First-principles data

[DD-r²SCAN] monoclinic HfO2 (P21/c), Sn on Hf's site next to a vacancy of O, on the O site with 3 Hf neighbours at a mean 2.08 Å, net spin 0 μB at charge +2 and 1 μB at charge +1, in a metastable form at charge +1 (remark: one charge is never the lowest (negative U); such barriers missed their lab check, and real ones can be far lower): ΔEb for e⁻ capture (Marcus), initial charge state +2 = 0.18 eV
[r2SCAN] diamond cubic Si (#227), point defect Au_Si, net spin 1 μB at charge 0 and 0 μB at charge -1 (remark: the spin is unsure; the carrier changes its orbital on the way; such barriers missed their lab check, and real ones can be far lower): ΔEb for e⁻ capture (Marcus), initial charge state 0 = 0.15 eV